| compound | symmetry | functional | result |
|---|---|---|---|
| Mg₂CdO₃ | No. 36 | HSE | V/N 13.1 Å^3/atom |
| Cu₂ZnIn₂S₅ | No. 8 | perturbation theory (r2SCAN) | electronic dielectric constant supplied to AMSET 8.1 |
| GeSi₂O₆ | No. 5 | an optimally tuned hybrid (PBE-based) | tuned short-range Fock exchange fraction α 35.0 %; spatial spread of the Wannier orbital on which the hybrid functional is tuned 1.43 Å² |
| Fe₃Co(211) slab | No. 123 | r²SCAN | surface energy 2.83 J/m2 |
| strontium yttrium niobate(113̄) slab | No. 14 | r2SCAN+rVV10 | surface energy 1.38 J/m2 |
| BiCdSe₂Br | No. 62 | HSE06+D3 | calculated electronic band gap 2.27 eV |
| Fe₅GeB₂(103) slab | No. 140 | r²SCAN | surface energy 2.12 J/m2 |
| ZnAl₂GeN₄ | No. 121 | Boltzmann equation in r2SCAN | r2SCAN BTE coherent share of κ_lat at room temperature 0.23 %; r2SCAN Boltzmann-transport lattice thermal conductivity anisotropy (highest/lowest direction) at room temperature 1.11; lattice thermal conductivity along the least conductive direction at room temperature (r2SCAN) 74.0 W/mK; average phonon linewidth-to-frequency ratio at room temperature from the Boltzmann transport equation with r2SCAN 0.43 %; average lattice thermal conductivity at room temperature from the Boltzmann transport equation with r2SCAN 79.10 W/mK |